| crystal | space group | system | method | result | experiment |
|---|---|---|---|---|---|
| GaAl2InAsP3 | Pm | - | PET-MAD-S 1.6 (machine-learned potential) | lowest zone-centre optic mode frequency (negative when imaginary) 64.57 cm-1 | - |
| Ga4Se3Te3 | Cm | - | HSE06+D3 | calculated lowest direct band-gap energy E_dir 1.236 eV | - |
| WYO4 | Cmmm | under biaxial strain of -2% in the (001) plane | BEEF-vdW | average volume per atom 13.0 Å³/atom | - |
| Ru5Ge2Si3 | P4/mmm | - | rev-vdW-DF2 | average volume per atom 13.1 Å³/atom | - |
| Bi2Ag2RbNaK2 | Pm | - | BLYP | effective mass of electrons 0.15 mₑ | - |
| strontium aluminate | C2 | under biaxial strain of +1.5% in the (010) plane | r²SCAN+D4 | orientationally averaged electronic relative permittivity εr,∞ 2.742; long-wavelength index of refraction (isotropic average) 1.656 | unstrained SrAl2O4 (P21): refractive index 1.663 (at 589 nm, greatest principal value) |
| K2GeCl6 | I4/m | - | HSE06+BSE | exciton binding energy (lowest direct state) 1.370 eV | - |
| HfTiN2S | I4mm | +0.5% biaxial strain in the (001) plane | HSE06 | unit-cell parameter a 3.889 Å; c-axis length 12.10 Å; ρ_calc 5.197 g/cc; mean nearest-neighbour distance 2.090 Å; distance from titanium to the closest atom in its first coordination shell 2.042 Å; maximum distance from Ti to its first-shell neighbors 2.225 Å | - |
| CuGePTe | R3m | - | PBEsol | formation enthalpy 0.02 eV/atom | - |
| IrCsSe2 | P6_3/mmc | constrained to the CsIrS2 lattice | r2SCAN | lowest zone-centre optic mode frequency (negative when imaginary) 42.43 cm-1; orientationally averaged electronic relative permittivity εr,∞ 9.457; long-wavelength index of refraction (isotropic average) 3.075 | - |
| CdCa3F4Cl4 | Pm | - | LDA | effective mass of electrons 0.60 mₑ | - |
| Al2CuRu3 | P3m1 | - | PET-OMAD-S (machine-learned potential) | formation enthalpy 0.02 eV/atom | - |